Calculations on a Ga substitutional paired with a S substitutional (GaGe–SGe) in diamond-cubic Ge (at the measured lattice, charge +1, atom: Ge with 3 Ge at 2.45 to 2.47 Å and 1 S at 2.49 Å, 2.5 Å from the defect) with r2SCAN ΔSCF (remark: such values missed their lab check; one k-point can split like atoms by about 0.3 eV; less sure, as charge may have moved towards the hole) yield a ΔE$_{B}$(Ge 2p) relative to the perfect crystal of 0.82 eV and a final-state contribution to the Ge 2p core-level shift relative to the perfect crystal of -0.02 eV.